Computed values

W-site Ti paired with a neighbouring Se vacancy in free-standing ML 2H-WSe$_{2}$; r2SCAN+rVV10 (remark: not checked against measurements); complex binding energy (neutral pair from neutral constituents, energy cost of separating the pair): 0.11 eV